{"formula": "monoclinic HfO2(-111) hydroxylated to 2.3 bridged and 2.3 terminal OH groups/nm²", "case": "C atom (in C6H17HfN2; bonded to 2 H, N and C; one of 2 alike) of the adsorbed product of the step O-Hf(NEtMe)3* → O-HfH(NEtMe)2* + MeN=CHMe (earlier: Hf(NEtMe)4 binds at O-H and loses NEtMe as HNEtMe), coverage 0.76 per nm²", "xc": "r²SCAN ΔSCF on r²SCAN+rVV10 geometries", "remark": "its lab check passed, but had no case like this; the product may have lower forms", "C 1s XPS peak position on a binding-energy scale zeroed at the adsorbate-free surface's vacuum level and calibrated with one measured line [eV]": 290.65}
{"formula": "non-crystalline SiO2 carrying 4.1 OH per nm² of surface", "case": "C atom (in C6H16HfN2; bonded to 3 H and C; one of 2 alike) of the adsorbed product of the step O-H* + O-Hf(NEtMe)3* → (O)2Hf(NEtMe)2* + HNEtMe (earlier: Hf(NEtMe)4 binds at O-H and loses NEtMe as HNEtMe), coverage 0.69 per nm²", "xc": "HSE06 ΔSCF on r²SCAN+rVV10 geometries", "remark": "its lab check passed, but had no case like this; one small patch, and a learned potential made the glass; the surface is metastable, as it has a lower form; the product may have lower forms", "C 1s XPS peak position on a binding-energy scale zeroed at the adsorbate-free surface's vacuum level and calibrated with one measured line [eV]": 289.83}
{"formula": "Al2O3(0001) (α phase, clean surface)", "case": "C atom (in C5HF6O2; bonded to 3 F and C; one of 2 alike) of reacted hexafluoroacetylacetone (enol) (split into C5HF6O2 (on Al) and H (on O)), coverage 0.73 per nm²", "xc": "HSE06 ΔSCF on r²SCAN+rVV10 geometries", "remark": "its lab check passed, but had no case like this; other products may be lower; less sure, as electrons probably drifted into a level that the hole pulls down", "C 1s XPS peak position on a binding-energy scale zeroed at the adsorbate-free surface's vacuum level and calibrated with one measured line [eV]": 298.32}
{"formula": "Rh(111) (clean surface)", "case": "C atom (in C4H12N2Si; bonded to 3 H and N; one of 4 alike) of reacted SiH2(NMe2)2 (split into C4H12N2Si (on Rh) and 2 × H (on Rh)), coverage 1.01 per nm²", "xc": "RPBE ΔSCF on r²SCAN+rVV10 geometries", "remark": "its lab check passed, but had no case like this; other products may be lower; the hole is probably overscreened in this small cell; a charge-transfer final state, so the main line may lie higher", "Fermi-referenced C 1s XPS binding energy calibrated to a single measured peak [eV]": 286.15}
{"formula": "TiSi2(001) (Strukturbericht C54, clean surface)", "case": "C atom (bonded to 2 H, O and C) of intact adsorbed EtOH, coverage 0.64 per nm²", "xc": "PBEsol ΔSCF on r²SCAN+rVV10 geometries", "remark": "its lab check passed, but had no case like this; the thin slab distorts; the surface is metastable, as it has a lower form", "Fermi-referenced C 1s XPS binding energy calibrated to a single measured peak [eV]": 287.32}
{"formula": "clean RuAl(110)", "case": "C atom (bonded to 2 H and C, and to Ru of the surface) of intact adsorbed GaEt3, coverage 1.00 per nm²", "xc": "RPBE ΔSCF on r²SCAN+rVV10 geometries", "remark": "its lab check passed, but had no case like this; partly dissociated, with a bond stretched by over 18%; at best metastable, as a reacted form is lower", "Fermi-referenced C 1s XPS binding energy calibrated to a single measured peak [eV]": 283.86}
{"formula": "Mo(110) (clean surface)", "case": "C atom (bonded to 2 H and 2 C; one of 2 alike) of intact adsorbed Ru(EtCp)2, coverage 0.89 per nm²", "xc": "r²SCAN ΔSCF on r²SCAN+rVV10 geometries", "remark": "its lab check passed, but had no case like this; partly dissociated, with a bond stretched by over 18%", "Fermi-referenced C 1s XPS binding energy calibrated to a single measured peak [eV]": 285.51}
{"formula": "W(110) (clean surface)", "case": "C atom (in C10H10Hf; bonded to H, 2 C and Hf, and to W of the surface) of reacted HfCp2Me2 (split into C10H10Hf (on W) and 2 × CH3 (on W)), coverage 0.88 per nm²", "xc": "PBEsol ΔSCF on r²SCAN+rVV10 geometries", "remark": "its lab check passed, but had no case like this; other products may be lower", "Fermi-referenced C 1s XPS binding energy calibrated to a single measured peak [eV]": 284.71}
{"formula": "AlN(0001) with three NH2 and one NH3 per four outermost Al atoms, one on each", "case": "C atom (in C2H3O2, which has no bond to the surface; bonded to 2 O and C) of reacted acetic acid (split into C2H3O2 (with no bond to the surface) and H (on N)), coverage 1.00 per nm²", "xc": "r²SCAN ΔSCF on r²SCAN+rVV10 geometries", "remark": "its lab check passed, but had no case like this; the slab has an unscreened polarization field; the slab's own field lowers the top's lines by roughly 0.55 eV against the substrate's; other products may be lower", "C 1s XPS peak position on a binding-energy scale zeroed at the adsorbate-free surface's vacuum level and calibrated with one measured line [eV]": 291.62}
{"formula": "bare Cu(111)", "case": "C atom (in CH3; bonded to 3 H, and to 3 Cu of the surface) of reacted (3-dimethylaminopropyl)dimethylindium (split into C6H15InN (on Cu) and CH3 (on Cu)), coverage 1.14 per nm²", "xc": "RPBE ΔSCF on r²SCAN+rVV10 geometries", "remark": "its lab check passed, but had no case like this; other products may be lower", "Fermi-referenced C 1s XPS binding energy calibrated to a single measured peak [eV]": 283.81}
{"formula": "gaseous butanol (BuOH)", "case": "C atom (bonded to 3 H and C), isolated molecule", "xc": "r²SCAN ΔSCF on r²SCAN+rVV10 geometries", "C 1s XPS binding energy on the vacuum scale with single-line experimental calibration [eV]": 290.43, "ΔBE(C 1s) vs. gas-phase CH4 (reference C bonded to 4 H) [eV]": -0.41, "C 1s CLS in the initial-state approximation, relative to C bonded to 4 H in an isolated CH4 molecule [eV]": 0.11, "final-state relaxation contribution to the C 1s chemical shift from carbon bonded to 4 hydrogen atoms in the free CH4 molecule [eV]": -0.52}
{"formula": "bare TiN(100)", "case": "C atom (bonded to 2 H and 2 C) of intact adsorbed EtCOOH, coverage 0.86 per nm²", "xc": "RPBE ΔSCF on r²SCAN+rVV10 geometries", "remark": "its lab check passed, but had no case like this; at best metastable, as a reacted form is lower; the hole is probably overscreened in this small cell; a charge-transfer final state, so the main line may lie higher", "Fermi-referenced C 1s XPS binding energy calibrated to a single measured peak [eV]": 286.82}
{"formula": "silicon (100) surface in the 2×1 reconstruction with one hydrogen atom bonded to each dimer atom", "case": "C atom (in CO; bonded to O, and to 2 Si of the surface) of reacted CO (inserted into a surface Si-Si bond), coverage 0.85 per nm²", "xc": "PBEsol ΔSCF on r²SCAN+rVV10 geometries", "remark": "other products may be lower; less sure, as electrons probably drifted into a level that the hole pulls down", "C 1s XPS peak position on a binding-energy scale zeroed at the adsorbate-free surface's vacuum level and calibrated with one measured line [eV]": 290.26}
{"formula": "(0001) surface of β-Si3N4 with NH2 and NH coverages of 6.0 and 6.0 nm⁻²", "case": "C atom (in C9H21O3Ti; bonded to 3 H and C; one of 6 alike) of the adsorbed product of the step N-H* + Ti(OiPr)4 → N-Ti(OiPr)3* + iPrOH, coverage 0.67 per nm²", "xc": "r²SCAN ΔSCF on r²SCAN+rVV10 geometries", "remark": "its lab check passed, but had no case like this; the product may have lower forms", "C 1s XPS peak position on a binding-energy scale zeroed at the adsorbate-free surface's vacuum level and calibrated with one measured line [eV]": 289.20}
{"formula": "Ir(111)-(2×2)-O (θ = 1/4, fcc sites)", "case": "C atom (in C2F3O2; bonded to 2 O and C) of reacted CF3COOH (split into C2F3O2 (on Ir) and H (on O)), coverage 0.98 per nm²", "xc": "r²SCAN ΔSCF on r²SCAN+rVV10 geometries", "remark": "its lab check passed, but had no case like this; other products may be lower", "Fermi-referenced C 1s XPS binding energy calibrated to a single measured peak [eV]": 287.39}
{"formula": "(2×2)-O/Ru(0001) (0.25 ML, hcp hollow)", "case": "C atom (in CH3; bonded to 3 H, and to Ru of the surface) of the adsorbed product of the step Pt(MeCp)Me3 → Pt(MeCp)Me2* + Me*, coverage 0.99 per nm²", "xc": "RPBE ΔSCF on r²SCAN+rVV10 geometries", "remark": "its lab check passed, but had no case like this; the product may have lower forms", "Fermi-referenced C 1s XPS binding energy calibrated to a single measured peak [eV]": 282.66}